Compound, System, Method, Remark, "log k (base 10, k in s⁻¹) for the surface reaction from the adsorbed state at 250 °C"
"Cu2O(100) with bridging OH at an areal density of 5.6/nm², standing in for copper's native oxide", "reaction CoCp2 → Co(C5H5)* + C5H5* (CoCp2 = bis(cyclopentadienyl)cobalt), 1.43 nm² cell, gas at 10 Pa", transition-state theory on HSE06-D3(BJ)//r2SCAN+rVV10, r2SCAN+rVV10 missed its lab check on sticking probabilities; a higher saddle may lie on the way; a lower path may exist; a spin crossing wasn't calculated; its electronic state is in doubt; with estimated vibrations, -2.2
a-SiO2 (4.1 OH/nm²), "reaction [C4H7O2]* + HfCp(NMe2)3 → NMe2* + [C4H7O2]Hf(C5H5)(NMe2)2 (HfCp(NMe2)3 = (cyclopentadienyl)tris(dimethylamido)hafnium) at a full inhibitor layer of butanoic acid (bound by nPrCOOH + OH* → C4H7O2* + H2O; 3.4 per nm²), 1.45 nm² cell, gas at 10 Pa", transition-state theory on ωB97M-V//r2SCAN+rVV10, "not checked against measurements; from a constrained structure, not a true saddle; one patch of a glass that a learned potential made; the slab has a lower form; with estimated vibrations", -8.9
amorphous HfO2 with 6.7 OH per nm², "reaction [C2H5O]* + Ru(tmm)(CO)3 → [C2H5O]Ru(tmm)(CO)2* + CO (Ru(tmm)(CO)3 = tricarbonyl(trimethylenemethane)ruthenium) at a full inhibitor layer of ethanol (bound by EtOH + OH* → C2H5O* + H2O; 5.9 per nm²), less one molecule per cell,, 1.19 nm² cell, gas at 10 Pa", transition-state theory on rev-vdW-DF2//r2SCAN+rVV10, "not checked against measurements; a higher saddle may lie on the way; from a constrained structure, not a true saddle; one patch of a glass that a learned potential made; the constraint may raise the top; with estimated vibrations", -19.6
bare (0001) face of ruthenium, "reaction [CH3O3S]* + Hf(NMe2)4 → NMe2* + [CH3O3S]Hf(NMe2)3* (Hf(NMe2)4 = tetrakis(dimethylamido)hafnium) at a full inhibitor layer of methanesulfonic acid (bound by MeSO3H → CH3SO3* + ½ H2; 5.7 per nm²), 1.57 nm² cell, gas at 10 Pa", transition-state theory on rev-vdW-DF2//r2SCAN+rVV10, "not checked against measurements; a surface atom is drawn up, over an unknown barrier; from a constrained structure, not a true saddle; includes a rearrangement of the surface; with estimated vibrations", -40.6